Calculated properties

[HISS] SiO2 on Si(001) (model 2), Si dangling bond (backed by three Si, a centre of the Pb family) near the interface, 1.3 Å into the Si from interface 2 (remark: one site in one model; shallow levels aren't counted): stable charge with the Fermi level at the VBM of Si = 0.00 e, stable charge with the Fermi level at the CBM of Si = -1 e
[HSE06+D3(BJ)] interstitial H near the interface of amorphous HfO2 on monolayer WSe2, 0.3 Å into the monolayer WSe2 from interface 1, bonded to 1 O at charge +1, bonded to 1 Hf at charge -1 (remark: one site in one model; one charge is only metastable; its depth differs with its charge; this method missed its lab check; includes rebonding): mass-weighted displacement ΔQ between the charge states (+1/0) = 12.8 amu^½ Å
[r2SCAN+rVV10] a-HfO2 slab with 6.7 surface OH per nm², reaction O-H* + Hf(NMe2)4 → O-Hf(NMe2)3* + HNMe2 (Hf(NMe2)4 = tetrakis(dimethylamido)hafnium) at a full inhibitor layer of iodoethane (bound by EtI → C2H5* + I*; 1.7 per nm²), less one molecule per cell,, slab cell with a surface area of 1.19 nm² (remark: one patch of a glass that a learned potential made; other bonds change too): reacting H-N distance at the transition state = 1.59 Å, reacting Hf-O distance at the transition state = 2.36 Å, reacting O-H distance at the transition state = 1.05 Å, reacting Hf-N distance at the transition state = 2.17 Å
[LAK on r2SCAN geometries] amorphous In-Ga-Zn-O (In:Ga:Zn = 3:1:1), O atom (bonded to 2 In and 1 Ga; 3.07 Å from the defect) at an O vacancy holding two H (charge +2; as one H on metal and a hydroxyl; the missing O was bonded to 2 In and 2 Zn; nearest metals In at 2.0 Å, Zn at 2.2 Å, In at 2.4 Å, Zn at 2.7 Å and Zn at 3.1 Å) (remark: such values missed their lab check; a learned potential made the glass): quadrupole coupling C_Q of ¹⁷O = 3.62 MHz
[DFT (r2SCAN)] β-Ga2O3 [C2/m], Pt on Ga's site, on the 4i site with 6 O neighbours at a mean 2.00 Å: Bader charge of the Pt atom (defect charge +2) = 1.80 e, Bader charge of the Pt atom (defect charge +1) = 1.66 e
[r2SCAN with HSE06 band edges + a polaron self-interaction correction] low quartz (SiO2), Ga dopant on a Si site (remark: such peaks were too low in GaN; this method missed its lab check on levels): emission peak if radiative (electron capture at charge 0) = 3.77 eV
[DFT (PBEsol)] Sr4Ti3O10 in the Ruddlesden-Popper structure with 4 substitutional Ca on the Sr sublattice per 2-formula-unit cell, lowest arrangement found, stress-free, space group Aea2, the ideal Ruddlesden-Popper cell's axes a ≤ b (remark: the same calculation in r2SCAN+rVV10 missed its lab check; the Ruddlesden-Popper cell can't hold tilts that may lower it; the cell is polar, so this may be a frozen ferroelectric's response): soft-mode frequency along a = 90 cm-1, soft-mode frequency along b = 90 cm-1, soft-mode frequency along c = 189 cm-1, soft-mode share of the ionic permittivity along a = 0.14, soft-mode share of the ionic permittivity along b = 0.14, soft-mode share of the ionic permittivity along c = 0.33
[r2SCAN with HSE06 band edges] Si-I, Cl at a substitutional site: transition level above valence band (+1/0) = 0.80 eV, transition level below conduction band (+1/0) = 0.34 eV
[DFT (r2SCAN)] hexagonal molybdenum phosphide (MoP) [P-6m2, #187], freestanding nanowire (growth direction [10-10], diameter 1.2 nm), wire stoichiometry Mo22P22, 44 atoms in the 1D unit cell (remark: magnetic here, unlike the bulk, perhaps spuriously): mean change in bond length on relaxing from the ideal cut = -0.6 %, largest distance between nuclei across the wire = 11.3 Å
[ωB97X-D3(BJ)] gaseous AlH2Me⁺, doublet, cation of: dihydrido(methyl)aluminium: zero-point energy = 1.244 eV, lowest harmonic wavenumber = 38 cm-1, highest harmonic wavenumber = 3257 cm-1
[PBEsol ΔSCF on HSE06 geometries] SiO2 on the (110) surface of Si0.75Ge0.25 constrained in plane to the silicon lattice, Si atom (bonded to 1 H at 1.49 Å and 3 Si at 2.28 to 2.33 Å; bonded to the added H; 1.0 Å into the Si0.75Ge0.25 from the interface) at interstitial H (charge -1; at the interface) in a stack (remark: atoms' shifts narrowly missed their lab check; one small model of the interface; the frozen core made Si's shifts 12% too large in test molecules): core-level Si 2p binding-energy shift (relative to the mean line inside the Si0.75Ge0.25 without the defect) = -0.76 eV, initial-state part of the Si 2p shift (relative to the mean line inside the Si0.75Ge0.25 without the defect) = -1.09 eV, final-state (screening) part of the Si 2p shift (relative to the mean line inside the Si0.75Ge0.25 without the defect) = 0.33 eV
[DFT (r2SCAN)] tetragonal strontium copper germanide (SrCu2Ge2) [I4/mmm, #139], geometry optimized at the r²SCAN level: product ρλ of resistivity and mean free path (constant mean free path, along a) = 14.8 ×10⁻¹⁶ Ω m², product ρλ of resistivity and mean free path (constant mean free path, along c) = 10.5 ×10⁻¹⁶ Ω m², product ρλ of resistivity and mean free path (constant mean free path, from the conductivity's mean over directions) = 13.0 ×10⁻¹⁶ Ω m²
[DFT (r2SCAN)] monoclinic ZrO2 [P21/c], Be on Zr's site, charge -2: Bader charge of O (one atom 1.7 Å from the defect's centre) = -1.45 e, Bader charge of O (mean over 2 atoms 1.8 Å from the defect's centre) = -1.42 e, Bader charge of O (one atom 2.6 Å from the defect's centre) = -1.32 e, Bader charge of O (one atom 2.7 Å from the defect's centre) = -1.29 e, Bader charge of O (mean over 2 atoms 2.8 Å from the defect's centre) = -1.30 e, Bader charge of Zr (one atom 3.0 Å from the defect's centre) = 2.63 e
[PBE0-D3(BJ) on r2SCAN+rVV10 geometries] amorphous Si3N4, one Kr atom, at one cell's lowest site, centred 2.64 Å from the nearest atom of the undisturbed glass, closest contact Kr to N 2.82 Å (remark: not checked against measurements; a learned potential made the glass): solution energy (from the free gas, negative if bound) = 1.47 eV
[r2SCAN+rVV10] antipolar Pbca Hf0.5Zr0.5O2 (001) slab in vacuum (4 cation layers), 10.0 x 5.2 x 5.1 Å reference cell for hkl, interleaved Hf and Zr planes, uncovered surfaces (remark: not checked against measurements): spacing between cation layers 1 and 2 (counted from the surface, mean of both faces) = 2.481 Å, spacing between cation layers 2 and 3 (counted from the surface, mean of both faces) = 2.538 Å
[PBE0-D3(BJ) on r2SCAN+rVV10 geometries] vitreous Zr2Al2O7, reaction Zr-O + HF → Zr-F + H-O of one molecule with one Zr-O bond, one site picked for a low TS, d(Zr–O) = 2.03 Å, CN(attacked Zr) = 7 O, CN(leaving O) = 1 Al + 2 Zr, angles to the bond at O = 104°, 129° (remark: a learned potential made the glass; the molecule falls apart with no barrier; the attacked bond doesn't fully break): calculated gap of the cell at Γ (in the product) = 5.76 eV
[PW6B95-D3(BJ)//ωB97X-D3(BJ)] gas-phase conversion of RhCl(PF3)2 to Rh(HCOO)(PF3)2 via protonolysis by HCOOH with release of HCl (remark: the same calculation in ωB97M-V missed its lab check on activation energies; the saddle lies below the separated products): activation enthalpy at 298 K (from separated reactants, singlet path) = -29.7 kJ/mol
[RPBE//r2SCAN+rVV10] Si0.5Ge0.5(100)-(2×1), with one H on each dimer atom, etch step F2(g) → 2 F (together on its neighbour Si), with the surface's Ge-Si and Si-H parted (the first reaction of F2 near the Ge-Si dimer bond of (*Si)2(*SiH)GeH), at a site where one Ge atom starts bonded to H at 1.54, Si at 2.40, Si at 2.41, Si at 2.44 Å, 1.22 nm² cell (remark: not checked against measurements; one random arrangement of the alloy; other bonds change too): reaction energy (from the separated reactants to the product) = -6.62 eV
[rev-vdW-DF2//r2SCAN+rVV10] bare Cu(111), reaction SiH2I2 → SiH2I* + I* at a full inhibitor layer of aniline (bound by aniline → C6H6N* + ½ H2; 5.4 per nm²), less one molecule per cell,, 1.48 nm² cell (remark: not checked against measurements): reaction energy (from the separated reactants to the adsorbed products) = -0.04 eV
[harmonic transition-state theory on r2SCAN+rVV10//rev-vdW-DF2] Al(CH3CH(CH2)CH3)2(Me-amd)* → Al(CH3CH(CH2)CH3)(Me-amd)* + CH3CH(CH2)CH3* on the Al/Co-terminated CoAl(110) surface, Me-amd: N,N'-dimethylacetamidinate (remark: the same calculation in rev-vdW-DF2 missed its lab check on barriers; the program warned about an electronic state; the saddle has no imaginary mode on a rigid slab; the slab's lower magnetic state isn't used): log10 of the forward rate constant in s⁻¹ (200 °C) = 8.7, log10 of the forward rate constant in s⁻¹ (300 °C) = 9.3, log10 of the forward rate constant in s⁻¹ (400 °C) = 9.8
[DFT (r2SCAN)] Ge-doped Σ13 (431)[-111] symmetric tilt grain boundary in bcc Mo, segregation site: most compressed Mo, boundary area per solute atom = 1.01 nm² (remark: this method missed its lab check): segregation energy from a substitutional site in bulk Mo (negative if bound) = -0.73 eV
[DFT (PBEsol)] polar Pca2₁ phase of HfO2 with 3.12 cat.% Gd and 3.12 cat.% Ta, no applied stress, Hf30GdTaO64 quasirandom supercell (one configuration), homogeneous reversal via polar-spacer layer interchange (remark: not checked against measurements; another path to the same state is lower): switching barrier = 82.6 meV per formula unit
[harmonic transition-state theory on r2SCAN+rVV10//rev-vdW-DF2] reaction Rh(C2H4)2(Cp)* + O* → Rh(C2H4)2* + cyclo[CH(O)CHCHCHCH]* on Rh(211) (remark: the same calculation in rev-vdW-DF2 missed its lab check on barriers; a pose with a barely broken bond is lower; the barrier may be far too high, as the path may not begin at the reactant's lowest pose; only an estimate, as no saddle converged; the slab's lower magnetic state isn't used): log10 of the backward rate constant in s⁻¹ (300 °C, per site at unit coverages) = -0.6
[HSE06 + Boltzmann transport with a constant relaxation time] cubic NiSbS [P213, #198], geometry optimized at the r²SCAN level (remark: the same calculation in r2SCAN missed its lab check on Hall coefficients for a constant mean free path; the mean Hall coefficient's sign depends on the scattering that is assumed; may not be converged): ordinary weak-field Hall coefficient at 295 K (negative if electron-like) = -9.74 ×10⁻¹⁰ m³/C
[HSE06 on r2SCAN geometries] amorphous In-Ga-Zn-O (In:Ga:Zn = 2:2:1), Zn atom (bonded to 4 O at 1.90 to 2.18 Å), undefected host, quenched structure no. 5 (remark: such values missed their lab check; a learned potential made the glass): quadrupole coupling C_Q of ⁶⁷Zn = -20.6 MHz
[HSE06 on r2SCAN geometries] amorphous In-Ga mixed oxide with a molar In-to-Ga ratio of 3:1, O atom (bonded to 3 In; 3.35 Å from the defect) at an O vacancy holding two H (charge +2; as one H on metal and a hydroxyl; the missing O was bonded to 2 In and 2 Ga; nearest metals Ga at 2.0 Å, In at 2.2 Å, Ga at 2.2 Å, In at 2.7 Å and Ga at 3.4 Å) (remark: such values missed their lab check; a learned potential made the glass): quadrupole coupling C_Q of ¹⁷O = 3.44 MHz
[B3LYP-D4/C-PCM] GaP model cluster GaCl2(H2O)-PH2 at the second intermediate of its gallium–phosphorus bond cleavage by H3PO4 in aqueous medium, 3 further explicit waters, etchant at 1 mol/L, a path on which the metal first binds the new group; at this point: with the bond whole and a new group other than water on the metal: Ga-P distance (bond to the leaving group) = 2.392 Å
[RPBE//rev-vdW-DF2] reaction SiHOCH(CH2N(CH3)2)(CH3)* → dmap* + SiH* on Ni/Si-terminated NiSi(010) (axes b < a < c), dmap: 1-dimethylamino-2-propoxide: activation barrier from the adsorbed reactant = 0.19 eV
[HSE06 on r2SCAN geometries] amorphous In-Ga mixed oxide with a molar In-to-Ga ratio of 1:1, Ga atom (bonded to 4 O at 1.78 to 1.93 Å), undefected host, quenched structure no. 3 (remark: such values missed their lab check; a learned potential made the glass; the sign means little, as η is near 1): quadrupole coupling C_Q of ⁷¹Ga = -22.5 MHz
[one-shot HSE06 on r2SCAN+rVV10 orbitals and geometries] (10-10) slab in vacuum with 6 cation layers cleaved from bulk wurtzite AlN (space group P6_3mc), 2×1 slab, coverage of 1 H2O per 31 Å² on each face (remark: not checked against measurements): energy relative to the bulk wurtzite (P63mc) phase and free H2O at 0 K = 78.1 meV per cation
[r2SCAN + T-matrix] 4H-SiC [P63mc], W on Si's site, 4H polytype, quasi-cubic (k) Si site, neutral, 2 unpaired electrons (remark: not checked against measurements; leaves out scattering by the defect's spin or reorientation): resonant phonon-scattering frequency = 2.8 THz
[PBEsol on r2SCAN geometries] cubic zirconium nitride (ZrN) [Fm-3m, #225], Co impurity, chemical potentials bounded by the elemental phases or spontaneous vacancy formation, competing compounds not considered (remark: the same calculation in r2SCAN missed its lab check): equilibrium activation energy of diffusion by Zr vacancies, from its most stable site (Zr-rich) = 7.68 eV, equilibrium activation energy of diffusion by N vacancies, from its most stable site (Zr-rich) = 2.89 eV, equilibrium activation energy of diffusion by Zr vacancies, from its most stable site (N-rich) = 2.53 eV, equilibrium activation energy of diffusion by N vacancies, from its most stable site (N-rich) = 9.63 eV